DFT results

We ran HSE06 hybrid DFT on a neutral Sr vacancy defect in tetragonal SrGeN<sub>2</sub> (space group I-42d, No. 122) (32-site supercell) and found that its theoretical widest gap in the density of states around E<sub>F</sub> is 3.382 eV, its theoretical highest occupied to lowest unoccupied eigenvalue gap is 0.000 eV, its M<sub>tot</sub> per cell is 1.999 Bohr magnetons and its maximum atom-resolved spin moment is 0.130 Bohr magnetons. We ran rev-vdW-DF2 on triclinic Ti<sub>5</sub>N<sub>2</sub> (space group P-1, No. 2) and found that its average DOS within approximately ±0.4 eV of the Fermi level is 0.742 states/eV per atom.